Calculated properties

Y4PTe2S [P2/m] | r2SCAN+rVV10 | nearest-neighbour bond length d(Y–P): 2.75 Å | nearest-neighbour bond length d(Y–S): 2.78 Å | nearest-neighbour bond length d(Y–Te): 3.10 Å
Cs3VBr7 [P4/mbm, tetragonal] | r2SCAN+U+rVV10 | electric field gradient V_zz at V: 9.51 ×10²¹ V/m² | vanadium electric field gradient (EFG) asymmetry parameter: 0.03 | V quadrupolar coupling constant C_Q (absolute value): 12.0 MHz | frequency of the uppermost V NQR line: 2.56 MHz